Crystal & System & Functional & Remark & Result \\
\hline
reactant complex of the gas-phase protolysis Pt(CH3)CpCl2 + HCl → PtCpCl3 + CH4 & singlet state & ωB97M-V//ωB97X-D3(BJ) & not checked against measurements & enthalpy at 298 K relative to the separated reactants -31.7 kJ/mol \\
single nitrogen atom on the (100) face of nickel & - & RPBE & - & distance to the nearest Ni atom (at the easiest hop's saddle) 1.70 Å; height above the clean surface's outermost atom (at the easiest hop's saddle) 1.26 Å; Bader charge (at the easiest hop's saddle) -0.71 e; magnitude of its Hirshfeld spin moment (at the easiest hop's saddle) 0.02 μB \\
amorphous Ga-Zn-O with Ga:Zn = 2:1 & Ga atom (bonded to 4 O; 3.11 Å from the defect) at interstitial H (charge -1; as a hydroxyl; nearest metals Ga at 2.4 Å, Zn at 2.5 Å, Zn at 3.1 Å, Ga at 3.1 Å and Zn at 3.2 Å) & r²SCAN & such values missed their lab check; a learned potential made the glass; it may ionize in a larger cell; metals trap two of the electrons; the sign means little, as η is near 1 & quadrupole coupling C_Q of ⁷¹Ga -20.4 MHz; field-gradient asymmetry η 0.90 \\
amorphous In-Zn-O with In:Zn = 1:3 & H atom (of a hydroxyl; nearest O at 0.972 and 2.09 Å; its O has Zn at 2.00 Å (which has 4 O), Zn at 2.08 Å (4 O), Zn at 2.10 Å (4 O)) at interstitial H (charge -1; as a hydroxyl; nearest metals In at 2.5 Å, Zn at 2.5 Å, Zn at 2.6 Å, Zn at 2.6 Å and Zn at 2.7 Å) & LAK on r2SCAN geometries & such values missed their lab check, which had only other elements; a learned potential made the glass; it may ionize in a larger cell; metals trap two of the electrons, and in HSE06 such forms are almost never as stable as charge +1; includes a lasting rearrangement of the glass & quadrupole coupling C_Q of ²H 0.273 MHz; field-gradient asymmetry η 0.05 \\